DFT results

Within ωB97X-D3(BJ), gaseous P(NHMe)3⁺ (doublet, cation of: tris(methylamino)phosphine) is found to have a Hirshfeld charge on P of 0.45 e, a least positive Hirshfeld charge on one methylamido ligand of 0.17 e, a most positive Hirshfeld charge on one methylamido ligand of 0.19 e, a Hirshfeld ρs(P) of 0.49, a lowest Hirshfeld spin population on one methylamido ligand of 0.15 and a highest Hirshfeld spin population on one methylamido ligand of 0.19.